Crystal & Symmetry & System & Functional & Shortest H–F separation, defect charge +2 [Å] & Hydrogen displacement from the lattice site in the +2 charge state [Å] & Shortest H–Y separation, defect charge 0 [Å] & Hydrogen displacement from the lattice site in the 0 charge state [Å] & Shortest H–Y separation, defect charge -2 [Å] & Hydrogen displacement from the lattice site in the -2 charge state [Å] \\
\hline
orthorhombic YF₃ & Pnma & hydrogen substituting for fluorine (H_F), site 8d, coordination Y ×3, F ×8, d_avg = 2.55 Å & DD-RSH-CAM & 1.07 & 1.65 & 2.27 & 0.02 & 2.11 & 0.89 \\